DFT results

DFT (r2SCAN) gives the Cl–Mg complex (Cl<sub>O</sub>–Mg<sub>Al</sub>) in sapphire (Al<sub>2</sub>O<sub>3</sub>) (defect charge of 0) (remark: such values missed their lab check, which had only other elements) an initial-state Al 2p binding-energy shift from the perfect crystal (one atom 2.3 Å from the defect's centre) of 0.16 eV, an initial-state Al 2p binding-energy shift from the perfect crystal (one atom 2.4 Å from the defect's centre) of 0.06 eV, an initial-state Al 2p binding-energy shift from the perfect crystal (one atom 3.0 Å from the defect's centre) of 0.19 eV, an initial-state Al 2p binding-energy shift from the perfect crystal (one atom 3.4 Å from the defect's centre) of -0.13 eV and an initial-state Al 2p binding-energy shift from the perfect crystal (one atom 4.4 Å from the defect's centre) of -0.20 eV. DFT (r2SCAN) gives Sr replacing La (Sr<sub>La</sub>) in rhombohedral perovskite LaAlO<sub>3</sub> (defect charge of -1) (remark: such values missed their lab check, which had only other elements) an initial-state Al 2p binding-energy shift from the perfect crystal (mean over 4 atoms 3.3 Å from the defect's centre) of -0.10 eV.